{"compound": "wurtzite AlN", "space_group": "P63mc", "system": "Li on Al's site, charge -1, spin 1/2, about C3v symmetry, nucleus: Al with 4 N at 1.85 to 1.91 Å, 4.92 Å from the atom with the most spin, mean of 3 alike", "method": "DD-PBE0 on HSE06 geometries", "quadrupole coupling constant CQ(²⁷Al) [MHz]": -4.13, "local spin population from Voronoi analysis [electrons]": 0.002}